First-principles data

Formula	Functional	Remark	Barrier height ΦBn [eV]	Barrier height ΦBp [eV]
BaAgP (0001) contacted by AuZn (111)	r2SCAN+rVV10 with HSE06 band edges	this method failed a lab check: a barrier's change between two metals on one substrate	0.940	-0.205